{"formula": "bare monoclinic HfO2(-111)", "case": "Cl atom (bonded to Al) of intact adsorbed AlCl3, coverage 0.76 per nm²", "xc": "r2SCAN ΔSCF on r2SCAN+rVV10 geometries", "remark": "its lab check passed, but had no case like this", "Cl 2p3/2 binding energy (referenced to the vacuum level of the adsorbate-free surface, calibrated to one measured line) [eV]": 204.19}
{"formula": "(101) facet of SiO₂ in the α-cristobalite phase capped with 4.9 Cl per nm²", "case": "surface Cl atom (bonded to Al of the adsorbate; 0.6 Å above the adsorbate-free surface's top heavy atom) beside reacted AlMe2Cl (split into CH3AlCl2 (with Cl from the slab, on Cl) and CH3 (on Si)), coverage 0.61 per nm²", "xc": "PBEsol ΔSCF on r2SCAN+rVV10 geometries", "remark": "its lab check passed, but had no case like this; other products may be lower", "Cl 2p3/2 binding energy (referenced to the vacuum level of the adsorbate-free surface, calibrated to one measured line) [eV]": 204.57}
{"formula": "OH-terminated anatase TiO₂(001) (4.7 terminal OH nm⁻²)", "case": "Cl atom (bonded to 2 F, and to O of the surface) of intact adsorbed ClF3, coverage 0.78 per nm²", "xc": "PBEsol ΔSCF on r2SCAN+rVV10 geometries", "remark": "its lab check passed, but had no case like this; the real surface's full reconstruction is left out; partly dissociated, with a bond stretched by over 18%; less sure, as electrons probably drifted into a level that the hole pulls down; functionals disagree widely", "Cl 2p3/2 binding energy (referenced to the vacuum level of the adsorbate-free surface, calibrated to one measured line) [eV]": 208.56}
{"formula": "beta-Si₃N₄ (0001) (clean surface)", "case": "Cl atom (bonded to Si of the surface; one of 2 alike) of reacted Si2Cl6 (split into Cl4Si2 (on N and Si) and 2 × Cl (on Si)), coverage 0.67 per nm²", "xc": "PBEsol ΔSCF on r2SCAN+rVV10 geometries", "remark": "its lab check passed, but had no case like this; the surface is metastable, as it has a lower form; other products may be lower", "Cl 2p3/2 binding energy (referenced to the vacuum level of the adsorbate-free surface, calibrated to one measured line) [eV]": 204.86}
{"formula": "bare (110) face of InP", "case": "Cl atom (in Cl5Si2; bonded to Si; one of 5 alike) of reacted Si2Cl6 (split into Cl5Si2 (on P) and Cl (on In)), coverage 0.68 per nm²", "xc": "PBEsol ΔSCF on r2SCAN+rVV10 geometries", "remark": "its lab check passed, but had no case like this; other products may be lower", "Cl 2p3/2 binding energy (referenced to the vacuum level of the adsorbate-free surface, calibrated to one measured line) [eV]": 204.81}
{"formula": "bare Si0.5Ge0.5(100), with buckled dimers (p(2×2))", "case": "Cl atom (bonded to Al, and to Si of the surface) of intact adsorbed AlMe2Cl, coverage 0.82 per nm²", "xc": "PBEsol ΔSCF on r2SCAN+rVV10 geometries", "remark": "its lab check passed, but had no case like this; one random arrangement of the alloy; at best metastable, as a reacted form is lower", "Cl 2p3/2 binding energy (referenced to the vacuum level of the adsorbate-free surface, calibrated to one measured line) [eV]": 204.38}
{"formula": "clean α-Al₂O₃(0001) surface", "case": "Cl atom (bonded to Ga, and to Al of the surface; one of 3 alike) of intact adsorbed GaCl3, coverage 0.73 per nm²", "xc": "r2SCAN ΔSCF on r2SCAN+rVV10 geometries", "remark": "its lab check passed, but had no case like this", "Cl 2p3/2 binding energy (referenced to the vacuum level of the adsorbate-free surface, calibrated to one measured line) [eV]": 205.02}
{"formula": "bare NiSi (010) substrate (Pnma axes, b < a, c)", "case": "Cl atom (in Cl4W; bonded to W, and to Ni of the surface; Cl-W 2.35 Å, Cl-surface Ni 2.43 Å) of reacted WCl5 (split into Cl4W (on Ni and Si) and Cl (on Si)), coverage 0.89 per nm²", "xc": "PBEsol ΔSCF on r2SCAN+rVV10 geometries", "remark": "its lab check passed, but had no case like this; the thin slab distorts; the surface is metastable, as it has a lower form; other products may be lower", "Cl 2p3/2 binding energy (referenced to the Fermi level, calibrated to one measured line) [eV]": 198.68}
{"formula": "pristine (1̄11) facet of m-ZrO₂", "case": "Cl atom (bonded to 2 Zr of the surface) of reacted SOCl2 (split into ClOS (on O and Zr) and Cl (on Zr)), coverage 0.75 per nm²", "xc": "r2SCAN ΔSCF on r2SCAN+rVV10 geometries", "remark": "its lab check passed, but had no case like this; other products may be lower", "Cl 2p3/2 binding energy (referenced to the vacuum level of the adsorbate-free surface, calibrated to one measured line) [eV]": 203.32}